O_i in bcc Mo at the asymmetric Σ75 GB (3 -4 0)/(2 -11 10), 52.2°, site ranked 1 of 142 from the most stable by a learned potential, 0.67 solute atoms per nm² by DFT (PBEsol) (remark: not checked against measurements) → energy of segregation from the most favorable bulk Mo site (negative for exothermic segregation) -2.85 eV